Simulation summary

Compound	Space group	Method	Enthalpy of formation [eV atom⁻¹]
RbTl3Pa2Se6	C2/m	r2SCAN+rVV10	-1.17